* potassium iodide (No. 225): PBEsol longitudinal speed of sound in a polycrystal 2.525 km/s, transverse speed of sound in a polycrystal 1.383 km/s, elastic Debye temperature 130.9 K; vs experiment: longitudinal speed of sound = 2.498 km/s (rock salt, single crystal, 300 K, Hill average of single-crystal constants, ultrasonic pulse), transverse speed of sound = 1.371 km/s (NaCl structure, polycrystal, derived from elastic constants and density, VRH average), Debye temperature = 132 K (rocksalt, calorimetric, low-temperature limit)
* cristobalite-like boron phosphate, +0.5% (110) biaxial strain: PBEsol longitudinal speed of sound in a polycrystal 7.042 km/s, transverse speed of sound in a polycrystal 4.681 km/s, elastic Debye temperature 690.7 K
* Ru₃OsAl₄ (No. 229): PBEsol longitudinal speed of sound in a polycrystal 6.411 km/s, transverse speed of sound in a polycrystal 3.547 km/s, elastic Debye temperature 497.2 K
* Mo₃Ni (No. 221): PET-OMAD-S (machine-learned potential) longitudinal speed of sound in a polycrystal 5.733 km/s, transverse speed of sound in a polycrystal 2.440 km/s, elastic Debye temperature 340.5 K